First-principles data

Calculations on WRhNi2 [I4/mmm] (-1% biaxial strain in the (100) plane) with r²SCAN yield a volume of 12.4 Å³ per atom.